DFT results

We ran r²SCAN+rVV10 + harmonic transition-state theory on rescaled rev-vdW-DF2 geometries and vibrations on inward diffusion of O at the Ru/Si-terminated CsCl-type RuSi(110) surface (1.4 O/nm², most stable site at depth ≤ 2.15 Å → most stable site at 2.15–4.3 Å depth) (remark: not checked against measurements) and found that its base-10 logarithm of the rate constant in s⁻¹ at 200 °C is 3.6, its base-10 logarithm of the rate constant in s⁻¹ at 300 °C is 5.3 and its base-10 logarithm of the rate constant in s⁻¹ at 400 °C is 6.4. We ran ωB97M-V//r²SCAN+rVV10 on the reaction O-H* + HfI4 → O-HfI3* + HI at a full inhibitor layer of bis(dimethylamino)dimethylsilane (bound by SiMe2(NMe2)2 + H* → SiC4H12N* + C2H7N; 1.7 per nm²) on amorphous HfO2 with 6.7 OH per nm² (1.19 nm² cell) (remark: not checked against measurements; one patch of a glass that a learned potential made; other bonds change too) and found that its final-state energy with products adsorbed, relative to reactants at infinite separation is -3.25 eV. When the etch step *MoO2 + *Cl → MoO2Cl(g) (the Mo is an adatom, and takes Cl from the terrace) on Mo(110) bearing 3.6 terrace Cl per nm² (in-plane supercell area: 1.12 nm2) is calculated with r²SCAN+rVV10, the Bader charge of the reacting Cl at the TS is -0.61 e. When single Cr atom on free-standing ML 1H-WSe₂ with a pair of nearest-neighbour vacant Se columns is calculated with RPBE on r²SCAN+rVV10 geometries (remark: the same calculation in r2SCAN+rVV10 missed its lab check), the binding energy at the most stable site, relative to the free atom (positive = bound) is 2.22 eV, the E_TS − E_free atom for penetration through the sheet is -1.18 eV, the energy at the most stable site relative to an adatom on the pristine sheet is -1.82 eV and the ΔE_TS for passing through the sheet (ref. adatom on pristine sheet) is -0.78 eV. We ran r²SCAN+rVV10 on substoichiometric polar Pca2_1 HfO₂ with uncompensated oxygen vacancies occupying 1.56% of the O sublattice ((001) film, ε_biaxial = -2%, Hf₃₂O₆₃ per cell, monodomain, long axis ∥ x_1, P (vs. fluorite) along +x_3) (remark: not checked against measurements) and found that its e33 is -0.96 C/m2, its e31 is -0.90 C/m2, its e32 is -1.48 C/m2, its e15 is -0.04 C/m2 and its e24 is 0.78 C/m2. When B_Al in AlN (total spin moment of 1 μB in the +1 charge state and 0 μB in the 0 charge state) is calculated with DD-r²SCAN, the donor level (+/0) above E_v is 1.20 eV and the donor level (+/0) below E_c is 5.44 eV. When the gas-phase dissociative electron attachment e⁻ + MoMe(CO)2 → Mo(CO)2 + CH3⁻ is calculated with ωB97M-V//ωB97X-D3(BJ) (remark: not checked against measurements; a ground state's spin is unsure), the reaction threshold energy from thermochemistry at 0 K is 2.53 eV. When thermal ALD of CoSi on Co/Si-terminated CoSi(100) from Co(CO)3(NO), then Si2Cl6, then H2 (doses: 10 Pa for 2 s then 100 Pa for 10 s then 100 Pa for 10 s, with 5 s purges) is calculated with a mean-field microkinetic model on optB88-vdW//rev-vdW-DF2 (worse than guessing on published processes) (remark: this model missed its lab check; growth from the precursor alone may be false; the model has no sink for the precursor's carbon, so any that stays limits growth; saturation is unsure, as dense layers rebuild the surface; no growth of CoSi, with solid SiO2 favoured; that may be false, as this functional puts deposition too far uphill), the net Co GPC at 100 °C is 0.00 atoms/nm² and the net Si GPC at 100 °C is 0.00 atoms/nm². We ran CCSD(T)//ωB97X-D3(BJ) on the gas-phase dissociative ionization e⁻ + Se(NMe2) → Se + NMe2⁺ + 2 e⁻ (remark: not checked against measurements; a ground state's spin is unsure; the ion is taken intact, though it has a lower isomer) and found that its reaction threshold energy from thermochemistry at 0 K is 11.39 eV. We ran GGA-PBEsol on random vacancies on the Al sublattice of tetragonal Al₂Cu (I4/mcm) (concentration 18% on the aluminum sublattice, 11.9 per 100 sites overall) (remark: the lattice partly rebuilt itself on relaxing; a cell changed shape, which a film might not allow) and found that its d_min(Cu–Cu) is 2.35 Å, its minimum interatomic distance r_min for Cu-Al pairs is 2.35 Å and its d_min(Al–Al) is 2.54 Å. When an O vacancy near the SiO₂/4H-SiC(11̄00) interface (layer: amorphous SiO₂, distance from interface 2: 2.6 Å, bonded atoms: 2 Si) is calculated with r2SCAN meta-GGA (remark: one site in one model; one charge is only metastable; the same calculation in HSE06 missed its lab check), the position of the +2/+1 charge transition level relative to the valence-band maximum of 4H-SiC is -0.05 eV, the position of the +2/0 charge transition level relative to the valence-band maximum of 4H-SiC is -0.29 eV and the position of the +1/0 charge transition level relative to the valence-band maximum of 4H-SiC is -0.53 eV. We ran HSE06 on r²SCAN geometries on an O atom (bonded to 2 In, 1 Ga and 1 Zn; 3.84 Å from the defect) at interstitial H (charge -1; as H on metal; nearest metals Zn at 1.6 Å, Ga at 1.8 Å, In at 3.1 Å, Ga at 3.2 Å and Ga at 3.2 Å) in amorphous In-Ga-Zn-O (In:Ga:Zn = 1:2:1) (remark: such values missed their lab check; a learned potential made the glass; usually not the lowest form at this charge) and found that its ¹⁷O QCC (C_Q) is 3.59 MHz. When dissociative electron capture by gaseous SeCl(SH) to form the SeCl⁻ anion and neutral SH is calculated with r²SCAN-D4//ωB97X-D3(BJ) (remark: not checked against measurements), the reaction threshold energy from thermochemistry at 0 K is 0.07 eV. We ran r²SCAN+rVV10//rev-vdW-DF2 on the reaction cyclo[CH2CH2CH2CH2CH]* → cyclo[CH2CH2CH2CHCH]* + H* on Al-terminated γ-TiAl(110) (remark: the same calculation in rev-vdW-DF2 missed its lab check; the slab's lower magnetic state isn't used) and found that its activation energy from the adsorbed reactant is 0.83 eV. We ran ωB97M-V//PBE0-D3(BJ) on the gas-phase reaction CH3CHCH2 → CH2CHCH2 + H and found that its ΔH_rxn at 298 K is 364.5 kJ mol⁻¹. We ran LAK on r²SCAN geometries on an O atom (bonded to 3 In; 3.09 Å from the defect) at an O vacancy holding two H (charge +2; as one H on metal and a hydroxyl; the missing O was bonded to 3 In and 1 Zn; nearest metals Zn at 1.9 Å, In at 2.1 Å, In at 2.2 Å, In at 2.4 Å and In at 3.6 Å) in amorphous In-Ga-Zn-O (In:Ga:Zn = 4:1:1) (remark: such values missed their lab check; a learned potential made the glass) and found that its ¹⁷O QCC (C_Q) is 4.48 MHz. We ran ωB97M-V//r²SCAN+rVV10 on Si₂H₆ adsorbed on a freestanding MoS₂ monolayer with one S vacancy per 16 top-layer S sites (coverage 0.72 per nm², reacted: split into SiH2 (on Mo) and SiH4 (unbound), 1 Si-H and 1 Si-Si bonds opened and 1 Si-H bond formed) (remark: not checked against measurements; other products may be lower) and found that its reactive adsorption energy E_ads vs. gas-phase adsorbate (more negative = stronger binding) is -1.97 eV. When cubic ZnCu₂Zr (Fm3̄m) (r2SCAN-optimized geometry) is calculated with HSE06 + Boltzmann transport with a constant mean free path (remark: the same calculation in r2SCAN missed its lab check), the effective carrier density derived from the magnitude of the averaged Hall coefficient at 295 K is 1.64 ×10²² cm⁻³ and the μ_Hall/ℓ (T = 295 K, MFP ℓ in nm) is 2.29 cm²/(V s). We ran ωB97X-D3(BJ) on gaseous TaCl3Br⁻ (triplet, anion of: bromotrichlorotantalum) (remark: a ground state's spin is unsure) and found that its net atomic charge of tantalum in the Hirshfeld scheme is 0.29 e, its Hirshfeld charge per Cl atom is -0.32 e, its net atomic charge of bromine in the Hirshfeld scheme is -0.33 e, its Hirshfeld spin population ρ_spin(Ta) is 1.57, its Hirshfeld N_α − N_β for each Cl atom is 0.10 and its Hirshfeld spin population ρ_spin(Br) is 0.11. We ran GGA-PBEsol on Mg-Ti co-doped wurtzite AlN with 8.33% Mg and 8.33% Ti on the cation sites (0 GPa, Al₄₀Mg₄Ti₄N₄₈ quasirandom supercell, single configuration, one polar domain) (remark: not checked against measurements) and found that its C11 is 342 GPa, its C12 is 138 GPa, its C13 is 114 GPa, its C33 is 285 GPa and its C44 is 102 GPa. We ran HSE06 ΔSCF on r²SCAN geometries on C on Si's site next to O on C's site in 4H-SiC (P63mc) (4H polytype, charge +2, on the Si site with 4 C at 1.88 to 1.89 Å and the C site with 4 Si at 1.88 to 1.90 Å, atom: Si with 1 O at 1.84 Å and 3 C at 1.84 to 1.86 Å, 1.8 Å from the defect) (remark: such values missed their lab check; the frozen core may make Si's shifts 10 to 20% too large) and found that its Si 2p XPS chemical shift vs. the equivalent site in the defect-free crystal is 1.72 eV and its Si 2p core-level shift with respect to the site-averaged pristine bulk value is 1.70 eV. When an In atom (with a share of the trapped electrons; neighbours O at 2.14, 2.18, 2.26 and 2.56 Å; nearest metal Ga at 2.63 Å; 1.39 Å from the defect) at an O vacancy (charge 0; the missing O was bonded to 1 In and 2 Ga; nearest metals In at 1.4 Å, Ga at 2.0 Å, Ga at 2.5 Å, Zn at 3.5 Å and Ga at 3.5 Å) in amorphous In-Ga-Zn-O (In:Ga:Zn = 2:3:1) is calculated with HSE06 ΔSCF on r²SCAN geometries (remark: not checked against measurements; a learned potential made the glass), the ΔE_B(In 3d) with respect to the pristine-film In average is -0.66 eV. We ran r²SCAN + one-dimensional multiphonon theory with HSE06 coupling on As_Si-C_Si in Si (total spin moment of 0 μB in the +1 charge state and 1 μB in the 0 charge state) (remark: the pair isn't bound at some charges; from an extrapolated curve; near or past the s-wave limit, so it only shows fast capture; such values missed their lab check badly, and real capture can be far faster) and found that its direct multiphonon-emission cross section for conduction-band electron capture at 300 K, q = +1 is 2.9e-13 cm². When the gas-phase reaction Hf(OMe)4(py) → Hf(OMe)4 + pyridine (py: pyridine) is calculated with PBE0-D3(BJ), the Hf-N bond distance to the departing ligand in the reactant complex is 2.445 Å, the total WMBO to the leaving ligand is 0.28, the relaxed force constant of the breaking bond is 74 N/m, the Q_Bader(L), L = leaving ligand, reactant geometry is 0.06 e and the non-ZPE-corrected dissociation energy to fragments in their unrelaxed geometries is 109 kJ mol⁻¹. We ran optB88-vdW//rev-vdW-DF2 on CH₃CH₂CH₂CH₂* on Si-terminated CoSi₂(111) (remark: the same calculation in rev-vdW-DF2 missed its lab check) and found that its formation energy (reference species: CH₄(g), H₂(g)) is 1.85 eV. We ran optB88-vdW//r²SCAN+rVV10 on the reaction Hf(MeCp)2Me(OMe) → C14H19HfO* + H* (by C-H scission; Hf(MeCp)2Me(OMe) = methoxo(methyl)bis(methylcyclopentadienyl)hafnium) at a full inhibitor layer of acetic acid (bound by AcOH → C2H3O2* + ½ H2; 7.4 per nm²), less one molecule per cell, on W(110) (clean surface) (1.48 nm² periodic slab model) (remark: not checked against measurements; an unconfirmed saddle) and found that its E_TS relative to the separated reactants is 1.84 eV, its activation barrier relative to the adsorbed state is 2.57 eV and its transition-state destabilization by the inhibitor (positive if raised), inhibited minus uninhibited surface at their respective best sites is 4.07 eV. When the 2nd TS of Si-O scission in SiO₂ wet etching (etchant H₃PO₄, water solvent, cluster model Si(OH)₂F-OSiH₃) (3 further explicit waters, etchant at 1 mol/L, associative path; at this point: Si-O breaks and H transfer) is calculated with ωB97M-V/SMD//B3LYP-D4, the Si-O Wiberg bond order (bond to the leaving group) is 0.20, the intrinsic atomic orbital (IAO) charge on the Si center is 1.96 e and the intrinsic atomic orbital (IAO) charge of the departing oxygen is -0.88 e. We ran r2SCAN meta-GGA on an O atom (neighbours Ga at 1.90 Å (which has 4 O), Zn at 1.97 Å (3 O), Zn at 2.05 Å (4 O), Zn at 2.13 Å (4 O); 3.48 Å from the defect) at interstitial H (charge -1; as H on metal; nearest metals Zn at 1.7 Å, Zn at 1.9 Å, Zn at 2.3 Å, Zn at 2.8 Å and Zn at 3.0 Å) in amorphous gallium zinc oxide with an atomic Ga:Zn ratio of 1:1 (remark: not checked against measurements; a learned potential made the glass; usually not the lowest form at this charge; includes a lasting rearrangement of the glass; without the cell's charged background, about 0.2 eV higher per unit of positive charge; with the core hole its sign may differ) and found that its O 1s BE shift (initial state only) vs. mean O BE of the defect-free film is 0.40 eV and its initial-state contribution to the O 1s binding energy shift, referenced to the same atom with no defect present is 0.32 eV. When Ru diffusing interstitially in hexagonal ZrB₂ (P6/mmm) is calculated with HSE06 on r²SCAN geometries (remark: not checked against measurements; a hybrid on so coarse a k-mesh is unreliable in a metal), the migration barrier within the (001) plane is 2.46 eV. When the gas-phase addition MoO2F2 + HCHO → Mo(HCOO)(OH)F2 is calculated with ωB97M-V//ωB97X-D3(BJ) (remark: not checked against measurements), the ΔH_TS (T = 298 K, triplet, step 1/2, rel. to separated reactants) is 248.9 kJ mol⁻¹. We ran r²SCAN-D4//PBE0-D3(BJ) on the gas-phase reaction MoO2Br2 → MoOBr2 + O (remark: not checked against measurements) and found that its ΔH_rxn at 298 K is 622.3 kJ mol⁻¹. We ran B2GP-PLYP-D3(BJ)//ωB97X-D3(BJ) on the gas-phase dissociation Ta(NtBu)Cl → Ta(NtBu) + Cl (remark: not checked against measurements) and found that its BDE(0 K) is 4.51 eV.